rhombohedral ZnInGaO<sub>4</sub> (indium gallium zinc oxide) in R3m, substitutional Be impurity at the Ga site, ordered model, q = +1, n<sub>def</sub> = 1×10²⁰ cm⁻³, without phonon-carrier scattering by r2SCAN + T-matrix and Boltzmann transport (remark: this method missed its lab check on dopants that give free carriers; the defect's scattering is probably a little low; the real, disordered material conducts heat much less well) -> average inverse relaxation time for phonon-defect scattering at 0.5 THz 0.029 ns⁻¹, average inverse relaxation time for phonon-defect scattering at 1 THz 0.46 ns⁻¹, average inverse relaxation time for phonon-defect scattering at 1.5 THz 3.3 ns⁻¹, average inverse relaxation time for phonon-defect scattering at 2 THz 54 ns⁻¹, average inverse relaxation time for phonon-defect scattering at 3 THz 87 ns⁻¹, average inverse relaxation time for phonon-defect scattering at 4 THz 75 ns⁻¹